Calculated properties

bare Ru(0001), reaction HfCp(NMe2)3 → Hf(C5H5)(NMe2)2* + NMe2* (HfCp(NMe2)3 = (cyclopentadienyl)tris(dimethylamido)hafnium) at a full inhibitor layer of trimethylamine (bound by NMe3 → C3H8N* + ½ H2; 3.2 per nm²), less one molecule per cell,, 1.57 nm² cell / r2SCAN+rVV10 (remark: an unconfirmed saddle; the inhibitors move aside, over an unknown barrier) / Bader charge of the reacting Ru atom at the transition state -0.15 e / Bader charge of the reacting Hf atom at the transition state 2.13 e / Bader charge of the reacting N atom at the transition state -1.12 e